Simulation summary

With r²SCAN, we obtain for a copper interstitial defect in ordered Mg0.2Hg0.8Te in I-4m2 an Eb of one added Cu atom of -1.20 eV, a relaxation volume Ω_rel of an interstitial copper atom of 20.0 Å3 and a Δμ_tot of the cell upon incorporation of a single Cu atom of 0.00 μ_B.
With r²SCAN, we obtain for interstitial Cu in GaAl3O6 in R-3 (remark: may include the filling of a band) an Eb of one added Cu atom of -7.91 eV.
With r²SCAN, we obtain for a copper interstitial defect in B9MgN in R-3m an Eb of one added Cu atom of -4.41 eV, a relaxation volume Ω_rel of an interstitial copper atom of 8.5 Å3 and a Δμ_tot of the cell upon incorporation of a single Cu atom of 0.00 μ_B.
Calculations on a copper interstitial defect in GeTa2 in Pnma with r²SCAN yield an Eb of one added Cu atom of -2.97 eV, a relaxation volume Ω_rel of an interstitial copper atom of 15.4 Å3 and a Δμ_tot of the cell upon incorporation of a single Cu atom of 0.00 μ_B.